DFT results

We ran vdW-DF2 on Cs2AuF in R-3m and found that its elastic stiffness coefficient c13 is 16.78 GPa, its elastic stiffness coefficient c33 is 30.81 GPa, its elastic stiffness coefficient c44 is 13.72 GPa, its VRH Poisson's ratio is 0.340, its polycrystalline longitudinal sound velocity is 2.353 km s⁻¹ and its v_t (polycrystal) is 1.159 km s⁻¹.
When Y3LiCu2 intermetallic in P4/mmm is calculated with PET-MAD-S 1.6 (machine-learned potential) (remark: without LO-TO splitting), the maximum zone-center phonon frequency (no LO-TO splitting) is 330 cm^-1.
We ran rev-vdW-DF2 on WTi3SSe7 in P3m1 (on the lattice of WMo3SSe7) and found that its density of states within about 0.4 eV of the Fermi energy is 0.393 states/eV per atom.
When MoWGe2Si2 in Amm2 is calculated with PET-OMat-S (machine-learned potential), the V/N is 14.5 Å³ per atom.
We ran LDA on the sodium lead mercury chloride Na2PbHgCl6 in R3 (uniaxially strained by -1.5% along [1-100]) and found that its V/N is 24.4 Å³ per atom.
When ordered Si0.5Ge0.5 in C2/m (under an applied pressure of 2 GPa) is calculated with r2SCAN, the V/N is 20.9 Å³ per atom.
We ran r2SCAN on B4PAsSb2 in I-42m (+1.5% biaxial strain parallel to (001)) and found that its lattice constant a is 5.021 Å, its lattice constant c is 9.897 Å, its volumetric mass density is 5.227 g/cc, its nearest-neighbor distance averaged over all atoms is 2.094 Å, its minimum first-shell coordination distance d_min of Sb is 2.243 Å and its longest Sb bond length in the first coordination shell is 2.243 Å.
We ran PBEsol on the silver copper gold arsenide Ag4CuAu3As4 in I-42m and found that its heat of formation is 0.13 eV/atom.